Within r²SCAN, orthorhombic FeNbB₂ (space group Pnma, no. 62) is found to have a Nb 4d PDOS at E_F (states/eV/Nb atom) of 0.30, a Fe 3d PDOS at E_F (states/eV/Fe atom) of 0.40 and a B 2p PDOS at E_F (states/eV/B atom) of 0.057.